Task: estimate the r²SCAN result for CaPdCd2 [Pnma].
Answer: shear modulus 22 GPa and Young's modulus 60 GPa

Task: estimate the r²SCAN result for Mg3Pd20P6 [Fm-3m].
Answer: density 9.13 g/cm³, energy above competing phases -22 meV/atom, cohesive energy 4.31 eV/atom and states at Fermi level 0.32 per eV per atom